We ran HSE06 on r2SCAN geometries on a Ga atom (with a share of the trapped electrons; neighbours O at 1.85, 1.85 and 1.94 Å; nearest metal In at 2.70 Å; 1.68 Å from the defect) at an O vacancy with one H 2.5 Å away (charge -1; as H on metal; the missing O was bonded to 2 In, 1 Ga and 1 Zn; the metals nearest to the vacant site are In at 1.6 Å, Ga at 1.7 Å, Zn at 2.3 Å, In at 2.6 Å and In at 3.5 Å) in amorphous indium gallium zinc oxide with an atomic ratio of In:Ga:Zn = 2:3:1 (remark: such values missed their lab check; a learned potential made the glass; metals trap two of the electrons, and in HSE06 such forms are almost never as stable as charge +1) and found that its ⁷¹Ga quadrupole coupling C_Q (eQV_zz/h) is 13.3 MHz and its asymmetry parameter of the nuclear quadrupole interaction is 0.11.